Simulation summary

compound  symmetry  theory  remark  E_mix (ref. Pb₂ZrSnO₆ and Pb₂HfSnO₆, both Pmm2) [meV per atom]
orthorhombic Pb₄HfZrSn₂O₁₂  No. 38  PBE  doubtful: the cell and its end members may not have kept one structure  0.116